First-principles data

GGA-PBE gives Au1 Bi4 Rb3 (space group P-4m2) a volume of 41 Å³ per atom.